BaAg2SiSe2S2 in C2; r2SCAN+rVV10 shifted to the HSE06 gap; calculated excess of the optical onset over the energy gap: 1.30 eV; E_onset (direct absorption, α = 10/μm): 3.39 eV; coefficient of direct absorption for 589 nm light: 0.13 per μm; maximum theoretical PV efficiency for a 0.5-micrometer-thick absorber (direct absorption only): 6.1 %